{"formula": "clean (0001) surface of ruthenium", "case": "reaction [C6H6N]* + CoCp2 → C5H5* + [C6H6N]Co(C5H5)* (CoCp2 = bis(cyclopentadienyl)cobalt) at a full inhibitor layer of aniline (bound by aniline → C6H6N* + ½ H2; 1.9 per nm²), 1.57 nm² cell", "xc": "r²SCAN+rVV10", "Bader charge of the reacting Ru atom at the transition state [e]": 0.10, "Bader charge of the reacting N atom at the transition state [e]": -1.17, "Bader charge of the reacting Co atom at the transition state [e]": 0.77}